Calculated properties

a rearranged form of bare monoclinic ZrO2(001), after adsorbing 11.2 HCl per nm², 1.07 nm² cell / r²SCAN+rVV10 (remark: a rebuilt layer, which a real surface needn't reach; from a provisional projection) / mean ICOHP of the intact back bonds to O before the modification (lifted surface Zr bonded to 5 Cl of the added atoms): -7.00 eV / mean ICOHP of the intact back bonds to O after the modification (lifted surface Zr bonded to 5 Cl of the added atoms): -2.73 eV